First-principles data

* F atom elimination from SiF3(NH2) upon gas-phase electron capture to leave the SiF2(NH2)⁻ anion: ωB97M-V//ωB97X-D3(BJ) (remark: not checked against measurements) reaction threshold energy from thermochemistry at 0 K 5.23 eV
* gaseous TaF⁻, anion of: tantalum monofluoride: ωB97M-V//ωB97X-D3(BJ) spin multiplicity of the ground state 4
* the aqueous cleavage of the Si-Ge bond of SiF3-GeH3 (a cluster model of SiGe) by water, 3 further explicit waters, in pure water, associative path: LC-ωPBE-D3(BJ)/SMD//B3LYP-D4 (remark: this method missed its lab check; the change with temperature is unreliable; ωB97M-V's barriers for Ge and SiGe are far above those from measured etch rates) decadic logarithm of the Eyring–Polanyi rate per bond in s⁻¹ at 80 °C in neat water -2.3, decadic logarithm of the Eyring–Polanyi rate per bond in s⁻¹ at 160 °C in neat water -0.9
* Ga2O3 with an amorphous structure, Ga atom (bonded to 5 O; 1.98 Å from the defect) at an O vacancy holding one H (charge +1; as H on metal; the missing O was bonded to 3 Ga; nearest metals Ga at 1.8 Å, Ga at 2.0 Å, Ga at 2.3 Å, Ga at 3.1 Å and Ga at 3.2 Å): HSE06 on r²SCAN geometries (remark: such values missed their lab check; a learned potential made the glass) C_Q (e²qQ/h) of ⁷¹Ga -28.1 MHz
* α-Si3N4, Pd at an interstitial site: r²SCAN with HSE06 band edges (remark: a lower state may be missing; less sure for a partly filled d or f shell; the host's gap may be too narrow) E(+2/+1) - E_VBM 0.53 eV, E_CBM - E(+2/+1) 5.60 eV, E(+1/0) - E_VBM 2.17 eV, donor ionization energy (+1/0) 3.97 eV, E(0/-2) - E_VBM 5.35 eV, E_CBM - E(0/-2) 0.78 eV
* reaction Rh(acac)3* → Rh(CH3C(O)CHC(CH2)O)(acac)2* + H* on Rh(111) precovered with 5.1 H per nm², 1.57 nm² cell, acac: acetylacetonate: harmonic transition-state theory on RPBE//rev-vdW-DF2 (remark: any barrier to entering the layer is left out; may be too fast, as any rise to the separated fragments isn't counted) log10 of the reactive sticking coefficient at 300 °C, neglecting site blocking by the layer -28.8
* cubic Se1 Zn1 (F-43m), mode I cleavage on (110), cut between atomic planes 2.00 Å apart, with Zn and Se outermost on both sides: r²SCAN broken-bond density 8.8 per nm², longitudinal stiffness coefficient C_nnnn along the plane normal n 113 GPa
* gas-phase reaction Zr(OMe)4 → Zr(OMe)3 + OMe: a collision-limit estimate on ωB97M(2)//PBE0-D3(BJ) (remark: not checked against measurements) log10(k∞,max/s⁻¹) at 200 °C -31.6, log10(k∞,max/s⁻¹) at 300 °C -22.5, log10(k∞,max/s⁻¹) at 400 °C -16.1
* Al,Ta-codoped polar orthorhombic ZrO2 (Pca2₁) with 6.25% Al and 6.25% Ta on the cation sites, stress-free, one quasi-random Zr28Al2Ta2O64 cell: HSE (remark: not checked against measurements) arithmetic mean of the Voigt and Reuss bulk moduli 175 GPa, modulus of rigidity (Hill average) 94 GPa
* a-In–Ga–Zn–O with cation ratio In:Ga:Zn = 2:3:1, O atom (neighbours Ga at 1.83 Å (which has 4 O), Zn at 1.93 Å (4 O), Zn at 2.02 Å (4 O), Zn at 2.19 Å (5 O)), defect-free, quenched sample 2: r²SCAN ΔSCF (remark: not checked against measurements; a learned potential made the glass) O 1s binding energy relative to the average for oxygen in the defect-free film 0.65 eV
* the gas-phase dissociative electron attachment e⁻ + AlBr3(PMe3) → AlBr2(PMe3) + Br⁻: B2GP-PLYP-D3(BJ)//ωB97X-D3(BJ) (remark: not checked against measurements) reaction threshold energy from thermochemistry at 0 K 1.31 eV
* amorphous HfO2 with 6.7 OH per nm², N atom (in C11H24HfN3; bonded to H, 2 C and Hf; donating an H bond to O) of reacted HfCp(NMe2)3 (split into C9H17HfN2 (on O) and C2H7N (with H from the slab, with no bond to the surface)), coverage 0.84 per nm²: r²SCAN ΔSCF on r²SCAN+rVV10 geometries (remark: its lab check passed, but had no case like this; one small patch, and a learned potential made the glass; other products may be lower) N 1s core ionization energy (relative to the vacuum level of the surface with no adsorbate, calibrated using one experimental peak) 403.47 eV